{"compound": "amorphous InGaZnO4", "system": "H atom (of a hydroxyl; nearest O at 0.977 and 2.22 Å; its O has In at 2.23 Å (which has 5 O), In at 2.31 Å (6 O), In at 2.34 Å (3 O)) at interstitial H (charge -1; as a hydroxyl; nearest metals In at 2.5 Å, In at 2.5 Å, In at 2.6 Å, Zn at 2.9 Å and Ga at 3.1 Å)", "method": "DFT-r2SCAN", "remark": "such values missed their lab check, which had only other elements; a learned potential made the glass; metals trap two of the electrons, and in HSE06 such forms are almost never as stable as charge +1; includes a lasting rearrangement of the glass", "²H quadrupole coupling constant C_Q [MHz]": 0.265, "EFG asymmetry parameter η": 0.01}